Computed values

Ho-doped tetragonal (P42/nmc) Hf$_{0.5}$Zr$_{0.5}$O$_2$ with Ho on 18.8% of cation sites and compensating vacancies on 4.69% of O sites, fully relaxed, single Hf$_{13}$Zr$_{13}$Ho$_6$O$_{61}$ SQS by r2SCAN+rVV10 (remark: the tetragonal cell is distorted, and is tetragonal only on average; nearer to cubic than to tetragonal) → effective coordination number of Ho 7.3, mean bond length of Ho 2.323 Å, effective coordination number of Hf 6.8, mean bond length of Hf 2.136 Å, effective coordination number of Zr 6.8, mean bond length of Zr 2.157 Å